Within r2SCAN on HSE06 geometries, chromium at the magnesium position in B1 MgO (charge +2, spin 1, about C2h symmetry, nucleus: O with 1 Cr at 1.92 Å and 5 Mg at 2.14 to 2.35 Å, 1.92 Å from the atom with the most spin, mean of 4 alike) is found to have a quadrupolar coupling constant χ of oxygen-17 of -2.57 MHz and a net spin within the atom's Voronoi cell of -0.008 electrons.

Within r2SCAN, an In atom (bonded to 5 O; 2.49 Å from the defect) at an O vacancy holding one H (charge -1; as H on metal; the missing O was bonded to 2 In and 2 Zn; nearest metals Zn at 2.1 Å, Zn at 2.2 Å, In at 2.5 Å, In at 2.5 Å and In at 3.2 Å) in amorphous In-Zn mixed oxide with a molar In-to-Zn ratio of 2:1 (remark: not checked against measurements; a learned potential made the glass; the structure isn't a minimum in HSE06; it may ionize in a larger cell; metals trap two of the electrons, and in HSE06 such forms are almost never as stable as charge +1; includes a lasting rearrangement of the glass; without the cell's charged background, about 0.2 eV higher per unit of positive charge; with the core hole its sign may differ) is found to have an initial-state indium 1s core-electron binding energy minus its mean value in the film without defects of 0.48 eV and a defect-induced initial-state shift in the In 1s binding energy of the same atom of 0.42 eV.

Within rev-vdW-DF2, the cleavage of adsorbed N2H4 into 2 surface-bound NH2 fragments on the (111) surface of iridium already carrying 1.9 acetylacetonate groups per square nanometer (1.61 nm² cell, acac: acetylacetonate) (remark: this method missed its lab check on clean surfaces' barriers; the clean surface's cell may differ in width) is found to have a transition-state energy relative to that on the clean surface, both referenced to the gas phase of 0.08 eV.

An interstitial molybdenum atom in α-Al2O3 (net magnetization 3 μB (q = +3), 2 μB (q = +2)) was studied in r2SCAN (remark: the same atoms are lower as another defect; this method missed its lab check), where its (+3/+2) level relative to the valence band maximum equals 2.15 eV and its (+3/+2) level's depth below the conduction band minimum equals 5.00 eV.

A suspended (100)-oriented film, 1.12 nm in thickness, of orthorhombic PdSi (Pnma, no. 62) (16 atomic layers thick, terminated on each side by Si 0.97 Å above the next Pd plane before relaxation, current in the [001] direction at 300 K) was studied in PBEsol on rescaled r2SCAN geometries (remark: not checked against measurements), where its ballistic conductance normalised to width equals 5.26 G₀/nm, its specific ballistic conductance Gb/A equals 0.367 ×10¹⁵ S/m², its ratio of ballistic conductance per cross-sectional area to that of the bulk equals 0.791 and its conductivity normalised by its bulk value at the same constant τ equals 0.416.

Within HSE06, phosphorus at the silicon position paired with boron at the silicon position in tetragonal HfSiO4 (I41/amd, no. 141) (charge -1, spin 1/2, about C1 symmetry, nucleus: Si with 4 O at 1.62 to 1.63 Å, 5.49 Å from the atom with the most spin) (remark: this charge is never the stable one; the isotropic part lacks core polarization) is found to have an eigenvalue of A(²⁹Si) closest to zero of -1.46 MHz, an intermediate-magnitude principal value of the ²⁹Si hyperfine tensor of -1.55 MHz and a largest-magnitude principal value of the ²⁹Si hyperfine tensor of -2.13 MHz.

Within HSE06 on r2SCAN geometries, an O atom (bonded to 4 In; 3.77 Å from the defect) at an O vacancy with one H 2.4 Å away (charge -1; as H on metal; the missing O was bonded to 2 In, 1 Ga and 1 Zn; the metals nearest to the vacant site are In at 1.5 Å, In at 1.8 Å, Zn at 2.6 Å, Ga at 2.9 Å and Zn at 3.7 Å) in amorphous InGaZnO_x (In/Ga/Zn molar ratio 5/1/3) (remark: such values missed their lab check; a learned potential made the glass; it may ionize in a larger cell; metals trap two of the electrons, and in HSE06 such forms are almost never as stable as charge +1; the sign means little, as η is near 1) is found to have a ¹⁷O NMR quadrupolar coupling parameter C_Q of -2.48 MHz.

N2H4* dissociation to 2 NH2* on the Ru(0001) surface covered with 5.9 C2H5 per nm² (supercell area of 1.02 nm²) was studied in r2SCAN+rVV10//rev-vdW-DF2 (remark: not checked against measurements), where its energy of reaction with all species adsorbed separately equals -1.51 eV.

Within r2SCAN-D4//ωB97X-D3(BJ), the homogeneous gas-phase protolytic reaction between W(OH)2Cl3 and H2O producing W(OH)3Cl2 and HCl (remark: the same calculation in ωB97M-V missed its lab check on activation energies; the saddle lies below the separated products; strong spin-orbit coupling is left out) is found to have a doublet TS enthalpy relative to isolated reactants (T = 298 K) of -6.3 kJ/mol.

An O atom (bonded to 3 In; 3.66 Å from the defect) at interstitial H (charge +1; as a hydroxyl; nearest metals In at 2.4 Å, In at 2.7 Å, In at 2.8 Å, In at 2.9 Å and In at 3.7 Å) in a-In2O3 was studied in r2SCAN (remark: such values missed their lab check; a learned potential made the glass), where its ¹⁷O NMR quadrupolar coupling parameter C_Q equals 4.90 MHz and its EFG asymmetry parameter η equals 0.44.

Within PBEsol + non-self-consistent spin-orbit coupling on rescaled r2SCAN geometries, a free-standing 1.25 nm thick (0001) film of Pd2Si (P-62m) (7 atomic layers, both faces Pd/Si-terminated and cut 1.75 Å above the next Pd/Si layer, 300 K, current along [1-100]) (remark: not checked against measurements) is found to have a width-normalized ballistic conductance at ΔEF = -0.2 eV of 4.83 G₀/nm, a width-normalized ballistic conductance at ΔEF = -0.1 eV of 4.23 G₀/nm, a width-normalized ballistic conductance at ΔEF = +0.1 eV of 4.59 G₀/nm and a width-normalized ballistic conductance at ΔEF = +0.2 eV of 5.18 G₀/nm.

Within RPBE on r2SCAN geometries, vacancy-mediated migration of magnesium in hexagonal V2AlC (P63/mmc, no. 194) (substituting for Al, as a complex with a vacant Al site) (remark: not checked against measurements) is found to have an impurity–vacancy binding energy (positive if attractive) of -0.04 eV.

the first transition state in the aqueous cleavage of the In-O bond of [In(OH)3-OSi(OH)3]⁻ (a cluster model of a silicate of In) by H3PO4 (3 further explicit waters, etchant at 1 mol/L, a path on which the metal first binds the new group; at this point: In-O forms and In-O breaks) was studied in ωB97M-V/SMD//B3LYP-D4, where its Wiberg bond index (WBI) for the In-O bond to the departing group equals 0.44, its charge of the central In in Knizia's intrinsic atomic orbital scheme equals 1.52 e, its IAO charge on the leaving O equals -1.04 e and its Wiberg bond index (WBI) for the incipient In–O bond equals 0.27.

Within r2SCAN+rVV10, the Ir(111)/Pca2_1-Hf0.5Zr0.5O2(111)/Ir(111) junction in short circuit (6 cation planes thick, ordered alloy, fcc Ir strained to fit the film, abrupt single-domain model, polarization counted from cubic fluorite, with 1/2 F added for each outermost cation at its top interface, polarized away from the top interface, at the interface that the polarization points toward) (remark: not checked against measurements) is found to have an interface distance d from the film's terminal cations to the electrode's first atomic layer of 2.78 Å, a buckling of the interfacial electrode plane of 0.16 Å, an areal charge density σ of the nearer electrode half from Bader analysis of -1.32 e/nm², an avg. Bader charge, outermost film O of -1.24 e and a signed distance from the film's outermost cation plane to its outermost oxygen atom (outward positive) of 0.79 Å.

Ge on Zr's site next to Nb on Zr's site in monoclinic ZrO2 (P21/c) (in its lowest form at each charge) was studied in HSE06 (remark: not checked against measurements), where its lowest principal elastic dipole moment at charge -1 and EF = Ev (positive sign: defect expands the lattice) equals 1.3 eV, its P2 (principal elastic dipole components ordered P1 ≤ P2 ≤ P3, positive = expansive), q = -1, EF = E_VBM equals 4.8 eV and its elastic dipole tensor, max. principal value (q = -1, EF at VBM, > 0 for expansion) equals 6.8 eV.

A Hf atom (bonded to 4 N) of intact adsorbed Hf(NEtMe)4 on NiSi(010) (clean surface, Pnma indexing, b = shortest axis) (surface coverage 0.44 nm⁻²) was studied in r2SCAN on r2SCAN+rVV10 geometries (remark: the thin slab distorts; the surface is metastable, as it has a lower form), where its ground-state Bader charge of Hf equals 2.24 e, its final-state partial charge on Hf from Bader analysis, including the charge of the core hole equals 1.96 e and its increase in the adsorbate's Bader electron population with the core hole (an overestimate of the charge transfer) equals 1.02.

Within r2SCAN + Landauer transport, W substituting for Ru at the Σ3 (111)[1-10] symmetric tilt grain boundary in CsCl-type RuAl (6.49 solute atoms/nm²) (remark: this method missed its lab check on pure metals' clean boundaries; may not be converged) is found to have a solute-induced increase in specific grain boundary resistance of 1.22 fΩ m², a specific resistance of 2.72 fΩ m², a mean probability of electron backscattering at the interface of 79.1 % and a conductance per area from the Landauer formula of 0.2903 ×10¹⁵ S/m².

Within r2SCAN+rVV10, a lone Zr ad-atom on Ta(110) is found to have a closest Ta separation at the energetically most favourable adsorption site of 2.71 Å, an elevation above the unadsorbed surface's outermost atom at the energetically lowest site of 2.05 Å, a net Bader charge at the lowest-energy adsorption site of 0.51 e and an abs(ms) of the adatom from Hirshfeld partitioning, lowest-energy adsorption site of 0.00 μB.

Within r2SCAN, an O atom (bonded to 1 In and 3 Zn; 2.98 Å from the defect) at interstitial H (charge +1; as a hydroxyl; nearest metals Zn at 2.4 Å, Zn at 2.4 Å, Zn at 2.5 Å, Zn at 2.6 Å and Zn at 2.7 Å) in amorphous In-Zn mixed oxide with a molar In-to-Zn ratio of 1:5 (remark: not checked against measurements; a learned potential made the glass; includes a lasting rearrangement of the glass; without the cell's charged background, about 0.2 eV higher per unit of positive charge; with the core hole its sign may differ) is found to have an initial-state oxygen 1s core-electron binding energy minus its mean value in the film without defects of 0.44 eV and a defect-induced initial-state shift in the O 1s binding energy of the same atom of -0.13 eV.

Within PBE0-D3(BJ)//ωB97X-D3(BJ), the gas-phase insertion VOCl3 + SiF2 → VO(SiClF2)Cl2 (remark: the same calculation in ωB97M-V missed its lab check on activation energies) is found to have a Δ‡H at 298 K (singlet PES, referenced to separated reactants) of 0.8 kJ/mol.

Within r2SCAN+rVV10 on rescaled r2SCAN geometries, C at a vacancy trap on the Hf sublattice of hexagonal HfB2 (P6/mmm, no. 191) (C with 3 B neighbours, host B displaced off lattice sites, vacancy formation included, C from CH4 releasing H2, removed Hf referenced to the pure element) (remark: not checked against measurements) is found to have an E_sol (no ZPE) of 10.13 eV and a dissolution energy with r2SCAN zero-point correction of 9.57 eV.

Within HSE06, an interstitial hydrogen atom paired with zinc at the gallium position in zinc-blende GaP (F-43m, no. 216) (ground-state configuration in each charge state) (remark: the pair may not be bound; not checked against measurements) is found to have a ΔEf (q = -2, EF = E_VBM) at a hydrostatic volume change ΔV/V0 = -1.5% of 25 meV, a ΔEf (q = -2, EF = E_VBM) at a hydrostatic volume change ΔV/V0 = +1.5% of -31 meV, a ΔEf at -2% biaxial strain in the (001) plane, lowest-energy defect orientation, q = -2, EF = E_VBM of -132 meV, a ΔEf at +2% biaxial strain in the (001) plane, lowest-energy defect orientation, q = -2, EF = E_VBM of -326 meV, a formation enthalpy change of the defect in charge state -2 with uniaxial loading along [110] to -1% strain, preferred orientation, Fermi energy at the valence-band edge of -121 meV and a formation enthalpy change of the defect in charge state -2 with uniaxial loading along [110] to +1% strain, preferred orientation, Fermi energy at the valence-band edge of -86 meV.

Within rev-vdW-DF2, the decomposition of surface-bound MoF6 to surface-bound MoF5 and F on Mo(110) with 10.7 coadsorbed CO per nm² (supercell area of 1.12 nm²) is found to have a stretched Mo-F bond length in the TS geometry (bond breaking) of 2.47 Å, a rigid-slab imaginary frequency at the first-order saddle point, given as a positive number of 97 1/cm, a q_Bader(ads) at the TS of -0.95 e and a change in forward activation energy on including zero-point energy of 0.00 eV.

atomic F adsorbed on Ru/Si-terminated CsCl-type RuSi(110) precovered with 14.4 Ru per nm² (supercell area of 0.97 nm²) was studied in rev-vdW-DF2 (remark: the surface itself rearranges; the program warned about an electronic state), where its shortest adsorbate-to-substrate F–Ru bond distance equals 2.08 Å.